Computed values

Crystal & Space group & Functional & Remark & E$_{form}$ [eV per atom] \\
\hline
ordered Mg$_{0.5}$Hg$_{0.25}$Zn$_{0.25}$Te & Pmm2 & r²SCAN & - & -0.70 \\
HgIn$_{4}$Sb$_{4}$S & R3m & mBEEF & doubtful: the cell isn't fully relaxed & -0.20 \\
tetragonal BeAg2GeSe4 & I-4, no. 82 & PET-OMat-S (machine-learned potential) & - & -0.35 \\
MgHgMo2N4 & P-3m1 & GGA-PBEsol & - & -0.48 \\